First-principles data

Calculations on C_i× in Cu3YO4 (space group #223) (cell size N_atoms = 32) with r2SCAN yield a maximum atomic displacement in the host lattice of 1.113 angstrom. With HSE06, we obtain for O_i× in rubidium hexafluorobismuthate (space group #148) (cell size N_atoms = 24) a maximum atomic displacement in the host lattice of 0.825 angstrom. With r2SCAN, we obtain for a neutral H interstitial in Zr4AuSnC2 (space group P-6m2) (32-atom cell) a maximum atomic displacement in the host lattice of 0.173 angstrom. With PBEsol, we obtain for B_i× in ZnFe8 (space group #139) (cell size N_atoms = 27) a maximum atomic displacement in the host lattice of 0.451 angstrom. With r2SCAN, we obtain for a neutral B interstitial in Ti3Te (space group Pm-3n) (32-atom cell) a maximum atomic displacement in the host lattice of 0.703 angstrom. Calculations on H_i× in ZnRh3La2 (space group #166) (cell size N_atoms = 24) with r2SCAN yield a maximum atomic displacement in the host lattice of 0.131 angstrom. Calculations on Xe_i× in MnRaTeO6 (space group #149) (cell size N_atoms = 27) with r2SCAN yield a maximum atomic displacement in the host lattice of 0.411 angstrom. With r2SCAN, we obtain for a neutral C interstitial in HfWRuC (space group P-6m2) (32-atom cell) a maximum atomic displacement in the host lattice of 0.164 angstrom. With r2SCAN, we obtain for Li_i× in FeSr3N3 (space group #176) (cell size N_atoms = 28) a maximum atomic displacement in the host lattice of 0.518 angstrom. Calculations on Cu_i× in PbLaSbO6 (space group #149) (cell size N_atoms = 27) with r2SCAN yield a maximum atomic displacement in the host lattice of 0.224 angstrom. With r2SCAN, we obtain for O_i× in Ga2ZrHf (space group #5) (cell size N_atoms = 32) a maximum atomic displacement in the host lattice of 0.163 angstrom. Calculations on H_i× in MoCs2F6 (space group #164) (cell size N_atoms = 27) with r2SCAN yield a maximum atomic displacement in the host lattice of 0.613 angstrom.